First-principles data

According to r2SCAN+rVV10, the band of the antisymmetric C-H stretch of CH3 bonded to N (the lower in wavenumber of 2 such; 6 modes per cell) at the reacting site after the step Ge-O-H* + Hf(NMe2)4 → Ge-O-Hf(NMe2)3* + HNMe2 (earlier: GeCl4 binds at O-H and loses Cl as HCl, then H2O replaces the grafted group's Cl with OH, releasing HCl (three times)) on α-cristobalite SiO2(101) with 4.9 single silanols per nm² (1.6 nm² cell) (remark: such values missed their lab check in r2SCAN+rVV10; the product may have lower forms) has a lower end of the band's harmonic frequency range of 2969 cm⁻¹, a harmonic vibrational frequency of the band's highest mode of 2994 cm⁻¹, a harmonic frequency (E ⊥ surface) of 2978 cm⁻¹ and a harmonic vibrational frequency (E ∥ surface) of 2972 cm⁻¹.